Calculated properties

Within PBEsol, CsTlTe (space group #156) is found to have a C13 of 12.80 GPa, a C33 of 16.22 GPa, a C44 of 11.26 GPa, a Voigt-Reuss-Hill Poisson ratio ν_VRH of 0.338, a longitudinal wave velocity of the polycrystalline aggregate of 1.930 km s⁻¹ and a speed of sound (shear waves, polycrystal) of 0.956 km s⁻¹.
Within PBEsol, Nb₂FeGa₃ (space group #194) is found to have a C13 of 119.0 GPa, a C33 of 288.8 GPa, a C44 of 117.0 GPa, a maximum local spin moment of 0.942 μB, a Voigt-Reuss-Hill Poisson ratio ν_VRH of 0.266 and a longitudinal wave velocity of the polycrystalline aggregate of 5.944 km s⁻¹.
Within PBEsol, Sr₄PbS₅ (space group #139) is found to have a C13 of 18.44 GPa, a C33 of 126.2 GPa, a C44 of 22.61 GPa, a Voigt-Reuss-Hill Poisson ratio ν_VRH of 0.248, a longitudinal wave velocity of the polycrystalline aggregate of 4.677 km s⁻¹ and a speed of sound (shear waves, polycrystal) of 2.708 km s⁻¹.
Sr₂MnRh₄Sb₃ (space group #115) was studied in PBEsol (remark: not the ground state), where its C13 equals 98.44 GPa, its C33 equals 160.9 GPa, its C44 equals 44.72 GPa, its maximum local spin moment equals 3.788 μB and its Voigt-Reuss-Hill Poisson ratio ν_VRH equals 0.350.